S at the Σ5 (210)[001] symmetric tilt grain boundary in fcc Cu, one solute atom per 0.86 nm² by DFT (PBEsol) (remark: the same calculation in r2SCAN missed its lab check) => segregation energy at the preferred site with respect to the substitutional position in bulk Cu (negative = exothermic) -1.08 eV